Computed values

cation-codoped polar orthorhombic HfO2 containing La (6.25% of cation sites) and Ta (6.25% of cation sites), stress-free, one quasi-random Hf28La2Ta2O64 cell, single domain, axis 1 the long one and 3 along the polarization as counted from fluorite / DFT (r2SCAN) (remark: not checked against measurements) / C44 91 GPa / C55 83 GPa / C66 123 GPa
unpassivated clean AlN(11-20) surface, reaction Ga (adatom) + Al (top layer) → Ga (top layer) + Al (adatom) (an adatom's exchange into the top layer), 1.07 nm² cell / transition-state theory on RPBE//r2SCAN+rVV10 (remark: not checked against measurements) / log10 of the rate coefficient for crossing the barrier, in s⁻¹, at 1100 °C 3.1 / log10 of the rate coefficient for crossing the barrier, in s⁻¹, at 1350 °C 4.6 / log10 of the rate coefficient for crossing the barrier, in s⁻¹, at 1600 °C 5.7
all-amorphous ZrO2-on-Al2O3 stack, O atom (bonded to 3 Al at 1.75 to 1.98 Å; 4.5 Å from the defect's centre; 1.9 Å into the amorphous Al2O3 from the interface) at an O vacancy (charge 0; 0.6 Å into the amorphous ZrO2 from the interface) in a stack / r2SCAN ΔSCF on HSE06 geometries (remark: atoms' shifts narrowly missed their lab check; one small model of the interface) / defect-induced shift in the O 1s binding energy of the same atom -0.02 eV
amorphous form of InGaZnO4, O atom (bonded to 2 In and 1 Ga at 1.88 to 2.22 Å), defect-free, quenched sample 1 / HSE06 on r2SCAN geometries (remark: such values missed their lab check; a learned potential made the glass) / C_Q(¹⁷O) 4.43 MHz
cubic rhodium monosilicide (RhSi) (P213), point defect v_Si / DFT (r2SCAN) (remark: not checked against measurements) / migration volume 3.7 Å³ / harmonic transition state theory (hTST) attempt frequency 2.3 THz / magnitude of the imaginary frequency at the saddle point 2.1 THz
fluorite calcium difluoride, point defect La_Ca, charge +1, atom: Ca with 8 F at 2.31 to 2.40 Å, 3.9 Å from the defect / PBEsol ΔSCF on r2SCAN geometries (remark: such values missed their lab check, which had only other elements) / Ca 2p core-level binding energy shift from the defect-free crystal 0.52 eV
beta-moly disilicide (P6222), point defect Sb_Si / DD-RSH-CAM (remark: a further charge may be stable; this method missed its lab check) / most positive thermodynamically stable charge state 1 e / lowest thermodynamically stable charge state 0.00 e
surface reaction AlF2* → AlF* + F* on the Al-terminated γ-TiAl(110) surface / optB88-vdW//rev-vdW-DF2 (remark: the same calculation in rev-vdW-DF2 missed its lab check) / activation energy from the adsorbed reactant 0.62 eV
sinoite (disilicon dinitride oxide), point defect P_Si, charge +1, atom: Si with 1 O at 1.69 Å and 3 N at 1.71 to 1.72 Å, 3.2 Å from the defect / r2SCAN ΔSCF (remark: such values missed their lab check; the frozen core may make Si's shifts 10 to 20% too large) / Si 2p core-level binding energy shift from the defect-free crystal 0.94 eV / initial-state contribution to the Si 2p core-level shift relative to the perfect crystal 0.98 eV / ΔEB(Si 2p) due to final-state effects (vs. the pristine host) -0.04 eV
wurtzite GaN with Lu on 16.7% of the cation sites, (0001) film at +2% biaxial strain, one quasi-random Ga40Lu8N48 cell, lowest unconstrained path found for polarization reversal in 48 formula units / DFT (PBEsol) (remark: not checked against measurements) / switching barrier Eb 81.5 meV per formula unit
CCCHCHO(a) → CHCHCC(a) + O(a) on the Cu(111) facet / harmonic transition-state theory on r2SCAN+rVV10//rev-vdW-DF2 (remark: the same calculation in rev-vdW-DF2 missed its lab check on barriers) / log10 of the forward rate constant in s⁻¹ at 200 °C -6.1 / log10 of the forward rate constant in s⁻¹ at 300 °C -2.9 / log10 of the forward rate constant in s⁻¹ at 400 °C -0.7 / log10 of the reverse rate coefficient in s⁻¹ per surface site at 300 °C, for unit coverages of the reacting species 3.1
β-Si3N4 (P63/m), S on N's site, on the N site with 3 Si neighbours at a mean 1.73 Å, net spin 1 μB at charge 0 and 0 μB at charge -1 / hybrid DFT (HSE06) (remark: one charge is never the lowest (negative U)) / mass-weighted atomic displacement between the relaxed 0 and -1 charge states 2.22 amu^½ Å / maximum displacement of any atom between the q = 0 and q = -1 geometries 0.38 Å